| crystal | space group | system | method | result |
|---|---|---|---|---|
| MgCdO₂ | R3̄m | In_Cd | DD-RSH-CAM | E(+1/0) - E_VBM 4.02 eV; E_CBM - E(+1/0) 0.02 eV |
| MgGeAs2 | I-42d | Cr on Mg's site | HSE | E(+1/0) - E_VBM 0.03 eV; E_CBM - E(+1/0) 1.50 eV; E(0/-1) - E_VBM 1.29 eV; E_CBM - E(0/-1) 0.24 eV |